{"formula": "amorphous gallium-zinc oxide (2:1 Ga:Zn)", "case": "Ga atom (neighbours O at 1.83, 1.83, 1.85 and 1.88 Å; nearest metal Ga at 2.88 Å; 1.93 Å from the defect) at an O vacancy (charge +2; the missing O was bonded to 2 Ga and 1 Zn; nearest metals Ga at 1.9 Å, Ga at 2.2 Å, Zn at 2.5 Å, Ga at 3.4 Å and Ga at 3.5 Å)", "xc": "LAK on r2SCAN geometries", "remark": "such values missed their lab check; a learned potential made the glass; the sign means little, as η is near 1", "quadrupole coupling C_Q of ⁷¹Ga [MHz]": -23.1, "field-gradient asymmetry η": 0.89}
{"formula": "amorphous gallium-zinc oxide (1:1 Ga:Zn)", "case": "Ga atom (bonded to 4 O; 2.81 Å from the defect) at interstitial H (charge -1; as H on metal; nearest metals Zn at 1.6 Å, Zn at 1.7 Å, Ga at 2.8 Å, Ga at 3.3 Å and Zn at 3.4 Å)", "xc": "HSE06 on r2SCAN geometries", "remark": "such values missed their lab check; a learned potential made the glass; usually not the lowest form at this charge; includes a lasting rearrangement of the glass", "quadrupole coupling C_Q of ⁷¹Ga [MHz]": -11.6}
{"formula": "amorphous indium-gallium oxide (1:2 In:Ga)", "case": "Ga atom (bonded to 4 O; 3.45 Å from the defect) at an O vacancy holding one H (charge +1; as H on metal; the missing O was bonded to 1 In and 2 Ga; nearest metals Ga at 1.9 Å, In at 2.2 Å, Ga at 2.3 Å, Ga at 3.1 Å and Ga at 3.7 Å)", "xc": "LAK on r2SCAN geometries", "remark": "such values missed their lab check; a learned potential made the glass", "quadrupole coupling C_Q of ⁷¹Ga [MHz]": -10.1}
{"formula": "amorphous oxide with a metal composition of In:Ga:Zn = 1:4:1", "case": "Ga atom (bonded to 5 O; 3.85 Å from the defect) at an O vacancy (charge 0; the missing O was bonded to 1 In, 1 Ga and 2 Zn; nearest metals Zn at 1.7 Å, In at 1.7 Å, Zn at 1.8 Å, Ga at 2.4 Å and Ga at 3.6 Å)", "xc": "r²SCAN", "remark": "such values missed their lab check; a learned potential made the glass", "quadrupole coupling C_Q of ⁷¹Ga [MHz]": 14.6, "field-gradient asymmetry η": 0.76}
{"formula": "amorphous In-Ga oxide (In:Ga = 1:5)", "case": "Ga atom (bonded to 4 O; 3.98 Å from the defect) at an O vacancy holding one H (charge +1; as H on metal; the missing O was bonded to 1 In and 2 Ga; nearest metals Ga at 1.6 Å, In at 2.3 Å, Ga at 2.7 Å, Ga at 2.9 Å and Ga at 3.2 Å)", "xc": "LAK on r2SCAN geometries", "remark": "such values missed their lab check; a learned potential made the glass; includes a lasting rearrangement of the glass", "quadrupole coupling C_Q of ⁷¹Ga [MHz]": 12.1}
{"formula": "Ga₂O₃ with an amorphous structure", "case": "Ga atom (bonded to 5 O; 3.63 Å from the defect) at an O vacancy (charge +2; the missing O was bonded to 3 Ga; nearest metals Ga at 2.1 Å, Ga at 2.2 Å, Ga at 3.0 Å, Ga at 3.1 Å and Ga at 3.3 Å)", "xc": "r²SCAN", "remark": "such values missed their lab check; a learned potential made the glass; the sign means little, as η is near 1", "quadrupole coupling C_Q of ⁷¹Ga [MHz]": 17.1, "field-gradient asymmetry η": 1}
{"formula": "amorphous gallium-zinc oxide (5:1 Ga:Zn)", "case": "Ga atom (bonded to 4 O; 3.23 Å from the defect) at an O vacancy holding one H (charge -1; as H on metal; the missing O was bonded to 3 Ga; nearest metals Ga at 1.6 Å, Ga at 1.7 Å, Ga at 2.2 Å, Ga at 3.2 Å and Ga at 3.3 Å)", "xc": "r²SCAN", "remark": "such values missed their lab check; a learned potential made the glass; metals trap two of the electrons; the sign means little, as η is near 1", "quadrupole coupling C_Q of ⁷¹Ga [MHz]": -20.8, "field-gradient asymmetry η": 0.95}
{"formula": "amorphous oxide with a metal composition of In:Ga:Zn = 2:3:1", "case": "Ga atom (with a share of the trapped electrons; neighbours O at 1.85, 1.90 and 1.93 Å; nearest metal Ga at 2.44 Å; 1.69 Å from the defect) at an O vacancy (charge 0; the missing O was bonded to 1 In and 2 Ga; nearest metals Ga at 1.7 Å, Ga at 1.8 Å, In at 2.6 Å, In at 3.2 Å and Zn at 3.5 Å)", "xc": "r²SCAN", "remark": "such values missed their lab check; a learned potential made the glass", "quadrupole coupling C_Q of ⁷¹Ga [MHz]": -13.2, "field-gradient asymmetry η": 0.85}